DFT results

- (010)-oriented Se4Ta2Ti surface [C2/m], 8.5 Å thick: r2SCAN WF 4.3 eV
- Ni4UZn [F-43m], substitutional Mg on the Zn site (Mg_Zn), 1 out of 4: HSE06 substitution energy 0.3 eV
- IrO8RuSr4 [Cmmm]: HSE06 magnetic moment 0.2 μB per atom
- NbP4Ta3 [Imm2]: HSE06 mean density of states in a window of roughly ±0.2 eV centred on E_F 0.121 states/eV per atom
- Co8Ge3Si5 [R3], neutral B in an interstitial position (B_i), 64-atom simulation cell, with respect to the elemental phases: PBEsol defect formation energy 2.5 eV
- Ta5WRu4 [P4/mmm], (110) surface, 4.5 Å film: MACE-MPA-0 (machine-learned potential) E_surf 2.1 J/m²
- InGaAlSb3 [P2], Ti substituting for In, 1 in 4: r²SCAN+D3(BJ) substitution energy 0.8 eV
- Ga2In3N5 [Cm], neutral native N interstitial (N_i), supercell size: 30 atoms: LDA (remark: doubtful: the moment doesn't fit the electron count, so bands are partly filled on this k-mesh) total spin moment m_s of the cell 1.125 μB, largest atomic spin magnetic moment 0.497 μB
- Hf2Nb2VC5 [R3m]: r2SCAN length of lattice vector a 3.177 angstrom, c 38.65 angstrom
- BC4KN4 [I4_1/a], neutral vacant K site (Va_K), 40-atom simulation cell, with respect to the elemental phases: PET-OMat-S (machine-learned potential) defect formation energy 4.1 eV
- (010)-oriented SSe5Sn5 surface [C2/m], 8.7 Å thick: WC mean density of states in a window of roughly ±0.2 eV centred on E_F 0.395 states/eV per atom
- (110)-oriented C2OSc8 surface [C2/m], 5.6 Å thick: r2SCAN mean NN distance 2.170 angstrom, slab thickness d between the centres of the outermost atoms 4.430 angstrom, separation of the closest pair of atoms 2.104 angstrom